Computed values

Task: estimate the r2SCAN result for CdMg2O3 (No. 10).
Answer: energy of formation -2.33 eV/atom

Task: estimate the HSE06 result for AgHg3 (No. 25).
Answer: energy of formation 0.05 eV/atom

Q: What does r2SCAN give for pyrite-type F2Pd?
A: The energy of formation is -1.26 eV/atom.
When it is measured, the formation enthalpy is -495 kJ/mol, or -1.71 eV/atom (cubic (fluorite-type)).

Task: estimate the rSCAN result for AsMgRb (No. 129).
Answer: energy of formation -0.81 eV/atom

Task: estimate the RPA@r²SCAN result for ordered HgSe0.5S0.5 (No. 115).
Answer: energy of formation -0.21 eV/atom

Q: What does LDA give for MnNbS4 (No. 10) (remark: doubtful: it relaxed to a cell whose proportions differ from the given one's by over 8%)?
A: The energy of formation is -0.90 eV/atom.

Q: What does r²SCAN+D3(BJ) give for ordered In0.625Ga0.375Se (No. 156)?
A: The energy of formation is -0.65 eV/atom.

Q: What does BEEF-vdW give for Mn2Ni3Zn (No. 164)?
A: The energy of formation is -0.15 eV/atom.